Computed values

- methyl-terminated amorphous SiO<sub>2</sub> with residual OH (2.8 Si-CH<sub>3</sub> and 1.4 OH per nm²), a model of SiOCH, dicobalt hexacarbonyl tert-butylacetylene adsorbed, A = 1.45 nm² per cell: transition-state theory on ωB97M-V//r2SCAN+rVV10 (remark: not checked against measurements; its electronic state is in doubt; one patch of a glass that a learned potential made; the slab may have a lower form) Arrhenius activation energy of molecular desorption (250 °C) 0.71 eV, log10 of the rate constant of molecular desorption in s⁻¹ (150 °C) 10.1, log10 of the rate constant of molecular desorption in s⁻¹ (250 °C) 11.7, log10 of the rate constant of molecular desorption in s⁻¹ (350 °C) 12.8
- clean W(110), MoF6 adsorbed on a full inhibitor layer of butanal (bound by butanal → C4H7O* + ½ H2; 4.0 per nm²), A = 1.48 nm² per cell: transition-state theory on rev-vdW-DF2//r2SCAN+rVV10 (remark: not checked against measurements; the adsorbed precursor is ionized, so this holds only at about one per cell; with estimated vibrations) Arrhenius activation energy of molecular desorption (400 °C) 0.75 eV, log10 of the rate constant of molecular desorption in s⁻¹ (250 °C) 8.1, log10 of the rate constant of molecular desorption in s⁻¹ (400 °C) 9.7, log10 of the rate constant of molecular desorption in s⁻¹ (550 °C) 10.7
- amorphous HfO<sub>2</sub> with 6.7 OH/nm², MoO2Cl2 adsorbed on a full inhibitor layer of bis(dimethylamino)dimethylsilane (bound by SiMe2(NMe2)2 + H* → SiC4H12N* + C2H7N; 1.7 per nm²), less one molecule per cell,, A = 1.19 nm² per cell: transition-state theory on optB88-vdW//r2SCAN+rVV10 (remark: not checked against measurements; one patch of a glass that a learned potential made; with estimated vibrations) Arrhenius activation energy of molecular desorption (400 °C) 1.44 eV, log10 of the rate constant of molecular desorption in s⁻¹ (250 °C) 4.0, log10 of the rate constant of molecular desorption in s⁻¹ (400 °C) 7.1, log10 of the rate constant of molecular desorption in s⁻¹ (550 °C) 9.1
- clean Ru(0001), TiBr4 adsorbed on a full inhibitor layer of butanethiol (bound by BuSH → C4H9S* + ½ H2; 5.7 per nm²), less one molecule per cell,, A = 1.57 nm² per cell: transition-state theory on optB88-vdW//r2SCAN+rVV10 (remark: not checked against measurements; it binds more strongly between the inhibitors; the adsorbed precursor is ionized, so this holds only at about one per cell; with estimated vibrations) Arrhenius activation energy of molecular desorption (400 °C) 0.96 eV, log10 of the rate constant of molecular desorption in s⁻¹ (250 °C) 7.5, log10 of the rate constant of molecular desorption in s⁻¹ (400 °C) 9.6, log10 of the rate constant of molecular desorption in s⁻¹ (550 °C) 10.9
- bare TiN(100) surface, (cyclopentadienyl)tris(dimethylamido)zirconium adsorbed, A = 1.16 nm² per cell: transition-state theory on rev-vdW-DF2//r2SCAN+rVV10 (remark: not checked against measurements; crowded by its periodic images) Arrhenius activation energy of molecular desorption (250 °C) 1.82 eV, log10 of the rate constant of molecular desorption in s⁻¹ (150 °C) 1.7, log10 of the rate constant of molecular desorption in s⁻¹ (250 °C) 5.8, log10 of the rate constant of molecular desorption in s⁻¹ (350 °C) 8.6, log10 of the rate constant of molecular desorption in s⁻¹ (450 °C) 10.6
- clean Cu(110), MoCl5 adsorbed on a full inhibitor layer of (dimethylamino)trimethylsilane (bound by SiMe3(NMe2) → SiC5H14N* + ½ H2; 1.9 per nm²), A = 1.08 nm² per cell: transition-state theory on optB88-vdW//r2SCAN+rVV10 (remark: not checked against measurements; the inhibitors move aside, over an unknown barrier; with estimated vibrations) Arrhenius activation energy of molecular desorption (400 °C) 2.68 eV, log10 of the rate constant of molecular desorption in s⁻¹ (250 °C) -7.5, log10 of the rate constant of molecular desorption in s⁻¹ (400 °C) -1.8, log10 of the rate constant of molecular desorption in s⁻¹ (550 °C) 1.9
- hydroxylated m-ZrO<sub>2</sub>(-111) slab carrying 4.5 bridging OH per nm², tricarbonyl(trimethylenemethane)ruthenium adsorbed on a full inhibitor layer of ethanol (bound by EtOH + OH* → C2H5O* + H2O; 4.5 per nm²), less one molecule per cell,, A = 1.33 nm² per cell: transition-state theory on ωB97M-V//r2SCAN+rVV10 (remark: not checked against measurements; with estimated vibrations) Arrhenius activation energy of molecular desorption (250 °C) 0.89 eV, log10 of the rate constant of molecular desorption in s⁻¹ (150 °C) 6.8, log10 of the rate constant of molecular desorption in s⁻¹ (250 °C) 8.9, log10 of the rate constant of molecular desorption in s⁻¹ (350 °C) 10.2
- amorphous Al<sub>2</sub>O<sub>3</sub> with 7.2 OH/nm², (cyclopentadienyl)indium adsorbed on a full inhibitor layer of aniline (bound by aniline + OH* → C6H6N* + H2O; 4.5 per nm²), less one molecule per cell,, A = 1.11 nm² per cell: transition-state theory on ωB97M-V//r2SCAN+rVV10 (remark: not checked against measurements; one patch of a glass that a learned potential made; the slab has a lower form; with estimated vibrations) Arrhenius activation energy of molecular desorption (250 °C) 0.38 eV, log10 of the rate constant of molecular desorption in s⁻¹ (150 °C) 11.5, log10 of the rate constant of molecular desorption in s⁻¹ (250 °C) 12.4, log10 of the rate constant of molecular desorption in s⁻¹ (350 °C) 13.0